First-principles data

Q: What does PBEsol give for Al4 N1 Sb3 (P-43m)?
A: The volume per atom is 22.9 A^3/atom.